First-principles data

compound, space group, method, remark, enthalpy of formation [eV per atom]
Sr2AlTe4, "P2_1/m, no. 11", r2SCAN meta-GGA, -, -1.31
As3Se2SCl3, R3, PBEsol+D3, -, -0.59
NbMo2Pt2Si6, "Cm, no. 8", PET-OMAD-S (machine-learned potential), -, -0.46
Ti2Se, "C2/m, no. 12", r2SCAN+SOC, doubtful: it includes the strain energy of another functional's geometry, -0.90